DFT results

the gas-phase protolysis Pt(CH3)2(cod) + PH3 → Pt(CH3)(PH2)(cod) + CH4, cod: 1,5-cyclooctadiene | PW6B95-D3(BJ)//ωB97X-D3(BJ) (remark: the same calculation in ωB97M-V missed its lab check on activation energies) | relative enthalpy ΔH of the singlet TS in step 2 of 2 at 298 K (separated reactants as zero): 106.2 kJ mol⁻¹
gas-phase ligand-exchange reaction WO2Cl2 + In(CH3)3 → WO2(CH3)Cl + In(CH3)2Cl | PBE0-D3(BJ)//ωB97X-D3(BJ) (remark: not checked against measurements; DFT didn't confirm the whole path; a lower saddle may exist; part of the path wasn't followed, so the barrier may be higher) | ΔH‡(298 K) from separated reactants on the singlet surface: -11.4 kJ mol⁻¹